First-principles data

Task: estimate the r²SCAN result for YPdAl3 (P2_1/m).
Answer: absorption cross section per unit volume of a small sphere in water from 400 to 700 nm 15 μm²/μm³ and absorption cross section per unit volume of a small sphere in water from 700 to 1350 nm 5.9 μm²/μm³

Task: estimate the r²SCAN result for MoZn3 (Pm-3m).
Answer: absorption cross section per unit volume of a small sphere in water from 400 to 700 nm 8.6 μm²/μm³ and absorption cross section per unit volume of a small sphere in water from 700 to 1350 nm 6.9 μm²/μm³